| Formula | Space group | Method | Real permittivity ε′ at 633 nm | Imaginary part of the relative permittivity at 633 nm |
|---|---|---|---|---|
| Pt3Bi4Te2 | P31m | r2SCAN+rVV10 | -3.6 | 18 |
| Ca2Pt3CuGa4 | P-4m2 | r2SCAN meta-GGA | -14 | 13 |
| ordered Mg0.5Zn0.5RhGa | P-3m1 | r2SCAN meta-GGA | -1.5 | 11 |
| SrRhSn | P4/nmm | r2SCAN+rVV10 | -4.8 | 17 |